Computed values

Formula; System; Theory; Remark; Result
amorphous InGaZnO4 with a surface OH density of 6.9 nm⁻²; "band of the bend of OH bonded to In and Zn (the lower in wavenumber of 2 such; one mode per cell) at the reacting site after the step O-H* + O-AlMe2* → (O)2AlMe* + CH4 (earlier: AlMe3 monomer binds at O-H and loses Me as CH4), simulation cell of 1.2 nm²"; DFT (PBEsol); "not checked against measurements; one small patch, and a learned potential made the glass; another conformer than in r2SCAN+rVV10; the product may have lower forms; less sure, as it couples to atoms that were held; rough, from few k-points"; in-plane IR intensity per cell (x + y) 68 km/mol
α-cristobalite SiO2(101) with 4.9 single silanols per nm²; "band of the Hf-Cl stretch of Cl bonded to Hf (mixed with the Hf-O stretch of OH bonded to Hf and Si; the lower in wavenumber of 2 such; one mode per cell) at the reacting site after the step O-HfCl3* + MeOH → O-HfCl2(OMe)* + HCl (earlier: HfCl4 binds at O-H and loses Cl as HCl), 1.6 nm² cell"; rev-vdW-DF2; "not checked against measurements; the product may have lower forms; less sure, as it couples to atoms that were held"; IR intensity per cell from the dynamic dipole normal to the surface 5.0 km/mol
hydroxylated (0001) surface of α-Al2O3 at a bridging OH coverage of 15.3 nm⁻²; band of the O-H stretch of OH bonded to two Al (2 modes per cell) at the reacting site before the step O-H* + (O)2HfCl2* → (O)3HfCl* + HCl (earlier: HfCl4 binds at O-H and loses Cl as HCl, then the grafted group loses Cl as HCl to another O-H), simulation cell of 1.4 nm²; DFT (PBEsol); "not checked against measurements; rough, from few k-points"; in-plane IR intensity per cell (x + y) 44 km/mol
AlN(10-10) fully covered with Al–OH and N–H groups (one adsorbate per top-layer Al or N); band of the antisymmetric Al-N stretch of NH bonded to three Al (2 modes per cell) at the reacting site before the step O-H* + MoO2Cl2 → O-MoO2Cl* + HCl, simulation cell of 0.9 nm²; rev-vdW-DF2; "not checked against measurements; less sure, as it couples to atoms that were held"; IR intensity per cell from the dynamic dipole normal to the surface 1.7 km/mol